RPBE//rev-vdW-DF2 run on NH2NH on Ru(0001) (remark: the same calculation in rev-vdW-DF2 missed its lab check) finished: formation energy (reference species: NH3(g), H2(g)) = 1.09 eV
optB88-vdW//rev-vdW-DF2 run on Cp adsorbed on Ir(111) (remark: the same calculation in rev-vdW-DF2 missed its lab check) finished: formation energy (reference species: CH4(g), H2(g)) = 3.80 eV